Calculated properties

LiNaS2Zn [P3m1] (on the lattice of NaLiZnSe2) was studied in TASK, where its mean electron effective mass equals 0.30 m_e. C16H16N2O4 [P-1] was studied in r2SCAN+D3(BJ) (remark: doubtful), where its mean electron effective mass equals 4.22 m_e. Within LDA, C6H4BrNO2 [P-1] (at 1.5 GPa) is found to have a mean electron effective mass of 1.36 m_e. Within LDA, GeN2Na2 [C2/m] is found to have a mean electron effective mass of 0.27 m_e. Within HISS, C2H7N3O2 [P-1] is found to have a mean electron effective mass of 3.00 m_e. AlIn2N5Sc2 [R-3m] (R-3m order with 25% unlike pairs) was studied in r2SCAN, where its mean electron effective mass equals 0.66 m_e. C22H12N2O2S [P-1] (at 1.5 GPa) was studied in AK13 (remark: doubtful), where its mean electron effective mass equals 6.05 m_e. Ge2I6Sr [C2/m] (-2% biaxial strain in the (001) plane) was studied in LDA, where its mean electron effective mass equals 0.40 m_e. CsAgO2 [Pmmm] was studied in MGGAC, where its mean electron effective mass equals 1.01 m_e. Within rVV10, B4CCl6O [R3m] (at 1.5 GPa) (remark: doubtful: two programs disagree under rVV10) is found to have a mean electron effective mass of 2.69 m_e. Within PBEsol, CaK2O4Sn [P2/m] is found to have a mean electron effective mass of 0.34 m_e. O3PbSi [Pm-3m] was studied in MS2, where its mean electron effective mass equals 0.30 m_e.